| Crystal | Symmetry | Method | Bare intraband plasma frequency ħω_p [eV] | Lowest principal unscreened plasma frequency [eV] | First (lowest) plasmon energy [eV] | −ε1/ε2 at 633 nm | Opaque-surface solar absorptance α_sol [%] | Daylight transmission at 10 nm thickness [%] |
|---|---|---|---|---|---|---|---|---|
| DyNi4Si (dysprosium nickel silicide) | Cmmm, no. 65 | r2SCAN | 4.44 | 3.87 | 16.81 | 0.44 | 34 | 28 |
| CaLaNiZn intermetallic | Amm2, no. 38 | r2SCAN | 2.93 | 2.85 | 11.44 | 0.39 | 37 | 28 |